Simulation summary

compound & space group & system & theory & remark & result \\
\hline
ZrSn4S10 & - & P substituting for S (site 2 of 5) in a sheet, 1 in 20 & PBEsol+SOC & - & net magnetic moment of the simulation cell (spin only) 1 μ_B; maximum site-projected spin moment 0.298 μ_B; maximum absolute m$_{orb}$ over all atomic sites 0.001 μ_B \\
Bi$_{12}$SnO$_{20}$ & I23, cubic & P incorporated on the O sublattice (3-fold site), substituted fraction x = 1/20 & LDA & - & net magnetic moment of the simulation cell (spin only) 0.999 μ_B; maximum site-projected spin moment 0.299 μ_B \\
NiAs-type MgTe & - & Cr incorporated on the Mg sublattice, substituted fraction x = 1/24 & PBEsol & - & net magnetic moment of the simulation cell (spin only) 4 μ_B; maximum site-projected spin moment 3.698 μ_B \\
CdP2 & Pna21 & Li substituting for Cd, 1 in 8 & PBEsol & doubtful & net magnetic moment of the simulation cell (spin only) 0.178 μ_B; maximum site-projected spin moment 0.011 μ_B \\
Zn$_2$BiVO$_6$ & P$\bar{1}$, triclinic & Cd incorporated on the Bi sublattice, substituted fraction x = 1/4 & PBEsol & - & net magnetic moment of the simulation cell (spin only) 0.998 μ_B; maximum site-projected spin moment 0.289 μ_B \\
Ba$_3$AlN$_3$ & P6$_3$/m, hexagonal & neutral Ba-site vacancy, 42-atom supercell & PBEsol+SOC & doubtful: the moment doesn't fit the electron count, so bands are partly filled on this k-mesh & net magnetic moment of the simulation cell (spin only) 1.47 μ_B; maximum site-projected spin moment 0.364 μ_B; maximum absolute m$_{orb}$ over all atomic sites 0.005 μ_B \\
AgAlS$_2$ & P3m1, trigonal & As incorporated on the Ag sublattice, substituted fraction x = 1/9 & BEEF-vdW & - & net magnetic moment of the simulation cell (spin only) 1.999 μ_B; maximum site-projected spin moment 0.497 μ_B \\
Cd$_5$ZnSTe$_5$ & P3m1, trigonal & In incorporated on the Cd sublattice (site 4 of 5), substituted fraction x = 1/15 & r2SCAN & doubtful: the moment doesn't fit the electron count, so bands are partly filled on this k-mesh & net magnetic moment of the simulation cell (spin only) 0.778 μ_B; maximum site-projected spin moment 0.204 μ_B \\
Cs$_2$SeF$_2$Cl$_4$ & I4/mmm, tetragonal & S incorporated on the Cl sublattice, substituted fraction x = 1/16 & PBEsol & - & net magnetic moment of the simulation cell (spin only) 1 μ_B; maximum site-projected spin moment 0.523 μ_B \\
Sr$_2$ScNbO$_6$ & C2/m, monoclinic & neutral Sr-site vacancy, 30-atom supercell & r2SCAN+rVV10 & - & net magnetic moment of the simulation cell (spin only) 2 μ_B; maximum site-projected spin moment 0.370 μ_B \\
ordered Sc$_{0.5}$Al$_{0.5}$N & Pm, monoclinic & neutral Al-site vacancy (site 3 of 4), 32-atom supercell & r2SCAN+rVV10 & doubtful: the cell, or its vacuum, may be too small for this result & net magnetic moment of the simulation cell (spin only) 1 μ_B; maximum site-projected spin moment 0.253 μ_B \\
M-YTaO$_4$ & C2/c, monoclinic & Ba incorporated on the Ta sublattice, substituted fraction x = 1/4 & PBEsol+SOC & - & net magnetic moment of the simulation cell (spin only) 2.997 μ_B; maximum site-projected spin moment 0.460 μ_B; maximum absolute m$_{orb}$ over all atomic sites 0.003 μ_B \\
NiAs-type TiSe & P6$_3$/mmc, hexagonal & Fe incorporated on the Ti sublattice, substituted fraction x = 1/18 & HSE03 & - & net magnetic moment of the simulation cell (spin only) 4.625 μ_B; maximum site-projected spin moment 3.007 μ_B \\
In$_4$GaAlP$_6$ & P3m1, trigonal & neutral P-site vacancy (site 2 of 6), 48-atom supercell & MS-B86bl & doubtful: the moment doesn't fit the electron count, so bands are partly filled on this k-mesh & net magnetic moment of the simulation cell (spin only) 0.551 μ_B; maximum site-projected spin moment 0.049 μ_B \\
Li$_6$PO$_5$Br & F$\bar{4}$3m, cubic & neutral Br-site vacancy, 52-atom supercell & PBEsol & - & net magnetic moment of the simulation cell (spin only) 1 μ_B; maximum site-projected spin moment 0.007 μ_B \\
In$_5$GaP$_2$As$_4$ & P3m1, trigonal & neutral In antisite on the P site (next to 4 In), 36-atom supercell & r2SCAN & doubtful: the moment doesn't fit the electron count, so bands are partly filled on this k-mesh & net magnetic moment of the simulation cell (spin only) 1.556 μ_B; maximum site-projected spin moment 0.223 μ_B \\
NaSr$_2$InBr$_6$ & R3, rhombohedral & neutral Br-site vacancy (site 1 of 2), 30-atom supercell & LDA & doubtful: it relaxed to a cell whose proportions differ from the given one's by over 8% & net magnetic moment of the simulation cell (spin only) 1 μ_B; maximum site-projected spin moment 0.394 μ_B \\
LaMn$_2$Al$_2$C & P4/mmm, tetragonal & neutral La-site vacancy, 24-atom supercell & LAK & doubtful & net magnetic moment of the simulation cell (spin only) 18.43 μ_B \\
Ni3GeS4 & I-42m & Cr substituting for Ni (site 1 of 2), 1 in 12 & PBEsol & doubtful & net magnetic moment of the simulation cell (spin only) 1.895 μ_B \\
Rb$_3$FeO$_3$ & C2/m, monoclinic & N incorporated on the O sublattice (5-fold site), substituted fraction x = 1/12 & AM05 & - & net magnetic moment of the simulation cell (spin only) 1 μ_B; maximum site-projected spin moment 3.608 μ_B \\
Li$_2$PbF$_6$ & R3, rhombohedral & Ni incorporated on the Li sublattice (site 1 of 2), substituted fraction x = 1/8 & PBEsol & doubtful: the moment doesn't fit the electron count, so bands are partly filled on this k-mesh & net magnetic moment of the simulation cell (spin only) 1.593 μ_B; maximum site-projected spin moment 1.593 μ_B \\
Na$_2$MnGeO$_4$ & Pc, monoclinic & Cu incorporated on the Mn sublattice, substituted fraction x = 1/4 & r2SCAN & - & net magnetic moment of the simulation cell (spin only) 15.95 μ_B; maximum site-projected spin moment 4.169 μ_B \\
HgZn4Te5 & I-4m2 & neutral Zn vacancy (site 1 of 2), 30-atom cell & HSE06 & doubtful & net magnetic moment of the simulation cell (spin only) 0.249 μ_B; maximum site-projected spin moment 0.026 μ_B \\
CaLaFe$_2$O$_6$ & R32, rhombohedral & neutral Fe-site vacancy, 40-atom supercell & r2SCAN+rVV10 & - & net magnetic moment of the simulation cell (spin only) 27.66 μ_B; maximum site-projected spin moment 3.637 μ_B \\
PbZnTe$_2$ & - & neutral Zn-site vacancy in a sheet, 36-atom supercell & optPBE-vdW & doubtful & net magnetic moment of the simulation cell (spin only) 0.306 μ_B; maximum site-projected spin moment 0.016 μ_B \\
chalcopyrite MgGeP$_2$ & - & Ag incorporated on the Ge sublattice, doped with 12.5% silver & PBEsol & doubtful: the cell isn't fully relaxed & net magnetic moment of the simulation cell (spin only) 0.000 μ_B; maximum site-projected spin moment 0.000 μ_B \\
Mg$_2$MoInO$_6$ & R3, rhombohedral & Be incorporated on the Mg sublattice (site 1 of 2), substituted fraction x = 1/8 & PBEsol & - & net magnetic moment of the simulation cell (spin only) 3.997 μ_B; maximum site-projected spin moment 0.547 μ_B \\
Ga$_8$TeSe$_4$S$_3$ & P3m1, trigonal & Sn incorporated on the Ga sublattice (site 1 of 8), substituted fraction x = 1/24 & r2SCAN+rVV10 & doubtful & net magnetic moment of the simulation cell (spin only) 0.250 μ_B; maximum site-projected spin moment 0.052 μ_B \\
Cs$_2$Li$_4$AsSb & Pmm2, orthorhombic & neutral Sb-site vacancy, 32-atom supercell & HISS & - & net magnetic moment of the simulation cell (spin only) 1 μ_B; maximum site-projected spin moment 0.026 μ_B \\
WMoS$_3$Se & Pmc2$_1$, orthorhombic & Sb incorporated on the S sublattice (site 3 of 3), substituted fraction x = 1/12 & r2SCAN & doubtful: the moment doesn't fit the electron count, so bands are partly filled on this k-mesh & net magnetic moment of the simulation cell (spin only) 0.885 μ_B; maximum site-projected spin moment 0.153 μ_B \\
Hf$_2$TiSe$_6$ & - & vanadium incorporated on the Ti sublattice in a sheet, substituted fraction x = 1/4 & r2SCAN & doubtful: the moment doesn't fit the electron count, so bands are partly filled on this k-mesh & net magnetic moment of the simulation cell (spin only) 1.295 μ_B; maximum site-projected spin moment 1.499 μ_B \\
PbPdF4 & I4/mcm & Fe substituting for Pd, 1 in 4 & PBEsol & - & net magnetic moment of the simulation cell (spin only) 4.074 μ_B; maximum site-projected spin moment 3.511 μ_B \\